First-principles data

Task: estimate the r²SCAN+rVV10 result for NpSe₂Br₂ (P1̄).
Answer: volume 31.1 Å³/atom

Task: estimate the the study of doping limits (r²SCAN+rVV10, against HSE06's band edges) result for Ti2Sn3O10 (P-421m).
Answer: p-type doping limit above the valence-band top 1.54 eV

Q: What does r²SCAN give for Mn₂Pd₆B (P4/mmm)?
A: The formation energy is -0.39 eV/atom.

Task: estimate the r²SCAN+rVV10 result for the (0001) facet of SrAg (P6₃/mmc).
Answer: surface energy 0.33 J/m2

Q: What does r²SCAN give for the (001) surface of B11 TiAg (P4/nmm) (remark: on (001), next to Ag)?
A: The barrier to splitting adsorbed H2O in r2SCAN is 1.32 eV, the barrier to splitting gaseous H2O in r2SCAN is 1.07 eV and the transition-state energy for splitting H2O in r2SCAN is 1.067 eV.

Q: What does r²SCAN give for Ca₂AlO₃Cl (P4/nmm)?
A: The magnetic moment is 0.00 μB/atom.

Task: estimate the r²SCAN result for a dilute Al dopant in HfTi₅C₅ (C2/m).
Answer: heat of solution of Al 1.10 eV, heat of solution of Al at saturation 1.78 eV and change of volume by one atom of Al -1.1 Å³

Q: What does r²SCAN, against HSE06's band edges give for Co on Ti's site in brookite TiO2 (Pbca)?
A: The defect's donor level, below the conduction-band bottom is 2.93 eV, the defect's acceptor level, above the valence-band top is 1.46 eV and the defect's deepest level, from the nearer band edge is 1.46 eV.

Q: What does the study of doping limits (r²SCAN, against HSE06's band edges) give for B₂AsP (I4̄2d)?
A: The n-type doping limit below the conduction-band bottom is -0.34 eV and the p-type doping limit above the valence-band top is -0.95 eV.

Task: estimate the r²SCAN result for the (106) facet of Zr₈Pd₃In (P4/mmm).
Answer: surface energy 1.55 J/m2

Task: estimate the r²SCAN+rVV10 result for the (001) facet of TaXe₈I₇F₅₆ (I4).
Answer: surface energy 0.14 J/m2

Q: What does r²SCAN give for Hf₂Ni₂Pd (I4/mmm) (slab: large) (remark: +3.10 eV on another face)?
A: The adsorption energy of H less that of S by r2SCAN is 2.26 eV.